First-principles data

Task: estimate the GGA-PBEsol result for Ga substituting for Ni (next to 4 Ni, 4 Pd and 4 Pt) in FePtPd3Ni3 (P-4m2) (1 in 12).
Answer: electronic DOS in a window of about ±0.4 eV centered on the Fermi energy 1.163 states/eV per atom, spin polarisation in the vicinity of the Fermi level -43.59 %, net magnetic moment of the simulation cell (spin only) 23.43 μ_B and maximum local spin moment 3.142 μ_B

Q: What does r²SCAN give for Ba6Ni2SiO7 (P1) (middle pair) (remark: doubtful: the reference from which the result counts may be unsound)?
A: The pairwise interaction energy ΔE$_{int}$ (positive = repulsive) is -1.738 eV.